At the r²SCAN level, Ag2GeO3 (Imm2) shows a crystal density of 6.541 g/cm^3, a mean distance to the closest neighbouring atom of 1.902 Å, an a-axis lattice constant of 3.025 Å, a lattice parameter b of 11.46 Å, a unit cell dimension c of 4.929 Å and a mean bond length between the Ag site and its 3 nearest neighbours of 2.290 Å.